Calculated properties

With PBE0-D3(BJ)//ωB97X-D3(BJ), we obtain for the reaction MoO2FCl(g) → MoOFCl(g) + O(g) (remark: not checked against measurements) a bond dissociation energy D_0 of 5.98 eV.
With RPBE//r2SCAN+rVV10, we obtain for an inhibitor layer of acetic acid (bound by AcOH → C2H3O2* + ½ H2) on bare Ru(0001) (1.57 nm² cell) (remark: r2SCAN+rVV10 missed its lab check on layers' densities and losses) an areal density at saturation (limit: no sites left, or further molecules bound more than 1.2 eV less strongly than the first) of 6.3 molecules per nm².
Calculations on surface-bound BH on the (321) facet of molybdenum (1.11 nm² cell) with rev-vdW-DF2 yield a work function of the adsorbate-covered surface at 16.2 per nm² of 4.54 eV, a Bader net charge per adsorbed species (mean) at 16.2/nm² of -0.38 e, a work function of the adsorbate-covered surface at 21.6 per nm² of 4.65 eV, a Bader net charge per adsorbed species (mean) at 21.6/nm² of -0.30 e, a work function of the adsorbate-covered surface at 22.5 per nm² of 4.72 eV and a Bader net charge per adsorbed species (mean) at 22.5/nm² of -0.28 e.
Calculations on a Si atom (bonded to C and 3 Cl, and to O of the surface) of intact adsorbed Si(nPr)Cl3 on amorphous Al2O3 bearing 7.2 OH groups per square nanometer (coverage 0.90 per nm²) with r2SCAN ΔSCF on r2SCAN+rVV10 geometries (remark: not checked against measurements; one small patch, and a learned potential made the glass; the surface is metastable, as it has a lower form; at best metastable, as a reacted form is lower; a bond of the surface opens) yield a core-level Si 2p3/2 binding-energy shift (relative to Si bonded to C and 3 Cl in gaseous Si(nPr)Cl3) of -0.91 eV, an initial-state part of the Si 2p3/2 shift (relative to Si bonded to C and 3 Cl in gaseous Si(nPr)Cl3) of -0.05 eV and a final-state (screening) part of the Si 2p3/2 shift (relative to Si bonded to C and 3 Cl in gaseous Si(nPr)Cl3) of -0.86 eV.
With r2SCAN+rVV10, we obtain for a freestanding HfO2 membrane with (001) faces and 6 cation layers, derived from the polar oIII polymorph (Pca2_1) (polar axis c, 1×2 cell, with 1 × (O²⁻ added on the positive face and O²⁻ taken off on the negative face) per 52 Å² cell) (remark: not checked against measurements) a surface energy (mean of both faces) of 2.34 J/m², a relative energy ΔE referenced to monoclinic P21/c bulk of 682.1 meV per cation, a relative energy of the parent bulk polymorph, referenced to bulk monoclinic P21/c of 44.8 meV per cation and a vacuum level on the side the polarization points toward minus that on the opposite side of -0.53 eV.
With DD-RSH-CAM, we obtain for an Ir substitutional on Al (Ir_Al) in CuAu-ordered AlGaAs2 (an ordered alloy) (remark: spin-orbit coupling matters here, and is left out; less sure for a partly filled d or f shell; a charge may not be stable) an ε(-1/-2) − Ev of 1.93 eV and an Ec − ε(-1/-2) of 0.11 eV.
Calculations on a Ta substitutional on Si (Ta_Si) in zinc-blende GeSi (ordered model, charge +1, Ta relaxed off the site, like an interstitial beside a vacancy, no free-carrier scattering) with HSE06 (partly with r2SCAN force constants) + T-matrix and Boltzmann transport (remark: the same calculation in r2SCAN missed its lab check on dopants that give free carriers; from a small supercell, whose images affect the defect strongly; the real, disordered material conducts heat much less well) yield a phonon thermal conductivity at room temperature and a defect density of 1 × 10¹⁷ cm⁻³ of 131 W/mK, a κL at room temperature with 1 × 10¹⁸ defects/cm³ of 119 W/mK, a phononic thermal conductivity at room temperature with 1 × 10¹⁹ defects per cubic centimetre of 75.9 W/mK and a κL at room temperature with 1 × 10²⁰ defects/cm³ of 29.5 W/mK.
With r2SCAN+rVV10, we obtain for (001)-oriented polar orthorhombic Hf0.5Zr0.5O2 (space group Pca2_1) between short-circuited (110)-oriented molybdenum electrodes (8 cation planes thick, ordered alloy, bcc Mo strained to fit the film, abrupt single-domain model, polarization counted from cubic fluorite, with 1/2 O added and 1/2 H added for each outermost cation at its top interface, polarized away from the top interface) (remark: not checked against measurements) a zero-field OOP polarization of the mid-film geometry (ref. cubic fluorite) of 52.2 μC/cm², an electric displacement field (D) at the film midplane of 51.2 μC/cm², a through-thickness strain in the middle of the film relative to bulk strained to the same in-plane lattice of 0.0 % and an average out-of-plane polar displacement of cations relative to anions in the bulk of 0.29 angstrom.
With RPBE//rev-vdW-DF2, we obtain for the reaction Hf(N(CH3)2)2(NH3)* → Hf(N(CH3)2)(NH3)* + N(CH3)2* on Hf/N-terminated HfN(100) (remark: this method puts whole depositions too far uphill; the program warned about an electronic state) a reaction energy with each species adsorbed separately of 0.73 eV.
Calculations on an m-Hf0.5Zr0.5O2 (111) slab in vacuum (P21/c, 5 cation layers) (Hf and Zr in alternate planes, with 3 HCl taken up on each face per 49 Å² cell) with r2SCAN+rVV10 (remark: not checked against measurements) yield a surface stress component parallel to the 7.29 Å lattice vector (positive = tensile) of -0.57 N/m, a surface stress τ transverse to the 7.29 Å unit-cell edge (τ > 0 tensile) of -0.49 N/m and an absolute value of the shear surface stress τxy with x parallel to the 7.29 Å lattice vector of 0.91 N/m.
Calculations on the reaction Zn* + 2 F* + 2 H2(g) → Zn vacancy + ZnH2(g) + 2 HF(g) at a top Zn atom (originally bonded to 5 F) on ZnF2 surface with (110) orientation (1.65 nm² cell) with rev-vdW-DF2//r2SCAN+rVV10 (remark: r2SCAN+rVV10 missed its lab check on which materials etch) yield an overall reaction energy, normalized per atom removed of 4.08 eV.
With CCSD(T)//ωB97X-D3(BJ), we obtain for the Si(NH2)⁺ + NH2 + 2e⁻ channel in electron ionization of gas-phase Si(NH2)2 (remark: not checked against measurements) a thermodynamic energy threshold E_thr at 0 K of 11.08 eV.
With HSE06, we obtain for GaPtLi2 (space group F-43m) (r2SCAN structure) an areal ballistic conductance for transport normal to the (001) plane of 0.915 ×10¹⁵ S/m², an areal ballistic conductance for transport normal to the (110) plane of 0.867 ×10¹⁵ S/m² and an areal ballistic conductance for transport normal to the (111) plane of 0.866 ×10¹⁵ S/m².
With LAK on r2SCAN geometries, we obtain for a Ga atom (bonded to 4 O at 1.79 to 1.93 Å) in amorphous phase of In-Ga-Zn-O with 1:3:2 cation stoichiometry (defect-free, quenched sample 3) (remark: such values missed their lab check; a learned potential made the glass) a ⁷¹Ga C_Q of -22.0 MHz.
With r2SCAN (VASP), we obtain for As on Ge's site at the intrinsic stacking fault on (111) in Ge (space group Fd-3m) (charge 0, with its carrier, as in a heavily doped crystal) a V_rel (far from the fault) of 8.3 Å³.
Calculations on a Si dangling bond (backed by one Ge, one O and one Si) near the interface of HfO2/SiO2 on Si0.75Ge0.25(001) strained to Si (0.6 Å into the Si0.75Ge0.25 from interface 1, the upper (001) face of Si0.75Ge0.25 against SiO2, total charge 0, reaction: Si-H + HF → Si-F + H2) with r2SCAN + harmonic transition-state theory (remark: one path at one site in one model; only H's modes are counted; no tunnelling; not checked against measurements) yield a forward kinetic isotope effect, kH/kD, at 125 °C of 2.1, a forward kinetic isotope effect, kH/kD, at 400 °C of 1.7, a KIE (kH/kD) of the reverse reaction at 125 °C of 1.2 and a KIE (kH/kD) of the reverse reaction at 400 °C of 1.5.
With optB88-vdW//r2SCAN+rVV10, we obtain for the reaction OH* + BuSH → SBu* + H2O (BuSH = butanethiol) on (101) face of α-cristobalite (SiO2) bearing 4.9 single silanol groups per square nanometer (1.63 nm² cell) (remark: not checked against measurements) a ΔE_rxn (separated reactants → separated products) of 0.15 eV.
Calculations on the reaction SiHCl3(g) → SiHCl2* + Cl* (dissociative adsorption) at the two atoms of the upper terrace's last dimer (bare Si and bare Si) on Si(001)-(2×1):H surface with SB steps of the rebonded type, bare only at the reaction site (4.73 nm² cell) with r2SCAN+rVV10 (remark: a bare dimer is flat rather than buckled in some state) yield a bond distance of the new Si-Si bond in the product state of 2.33 angstrom and a formed Cl-Si bond length in the final state (FS) of 2.08 angstrom.
With r2SCAN-D4//ωB97X-D3(BJ), we obtain for the product complex of the gas-phase protolysis MoCp(CO)2(NO) + HI → MoI(CO)2(NO) + CpH (singlet) (remark: not checked against measurements) an enthalpy change from the free reactants at 298 K of 16.1 kJ/mol.
Calculations on perovskite-phase CaZrO3 ((110) film at 0% biaxial strain, space group P-1) with PBEsol (remark: not checked against measurements) yield a wavenumber of the lowest-lying optic mode at the Brillouin-zone centre (20-atom cell, no LO–TO splitting) of 77 cm-1 and a frequency of the hardest optical Γ mode in the 20-atom cell with no LO-TO correction of 762 cm-1.
Calculations on a Mn substitutional on Ga (Mn_Ga) in α-GaN (charge -1, spin 5/2, about C3v symmetry, nucleus: Ga with 4 N at 1.91 to 1.96 Å, 3.18 Å from the atom with the most spin, mean of 3 alike) with r2SCAN on HSE06 geometries yield a ⁶⁹Ga quadrupolar coupling constant CQ of -10.1 MHz and a local spin population from Voronoi analysis of 0.008 electrons.
Calculations on an In atom (bonded to 5 O; 3.12 Å from the defect) at interstitial H (charge +1; as a hydroxyl; nearest metals In at 2.6 Å, In at 2.6 Å, Ga at 2.8 Å, Zn at 3.1 Å and In at 3.1 Å) in low-density a-InGaZnO4 (ρ = 5.53 g/cm³) with r2SCAN (remark: not checked against measurements; a learned potential made the glass; includes a lasting rearrangement of the glass; without the cell's charged background, about 0.2 eV higher per unit of positive charge; with the core hole its sign may differ) yield an In 1s binding energy shift in the initial-state approximation, relative to the In mean in the pristine film of -0.33 eV and an initial-state indium 1s core-electron binding energy minus that of the same atom without the defect of 0.01 eV.
Calculations on an O atom (bonded to 3 Ga; 3.52 Å from the defect) at an O vacancy holding one H (charge +1; as H on metal; the missing O was bonded to 3 Ga; nearest metals Ga at 1.8 Å, Ga at 2.0 Å, Ga at 2.9 Å, Ga at 3.0 Å and Ga at 3.4 Å) in amorphous Ga2O3 with r2SCAN (remark: such values missed their lab check; a learned potential made the glass) yield an oxygen-17 quadrupolar coupling C_Q of 4.44 MHz and a quadrupole asymmetry parameter η of 0.19.
Calculations on Os substituting for W in free-standing monolayer 2H-WSe2 with HSE06 (remark: a hybrid suits the metal reservoir poorly; not checked against measurements) yield a formation enthalpy of the neutral defect with respect to hcp Os and bcc W of 2.53 eV.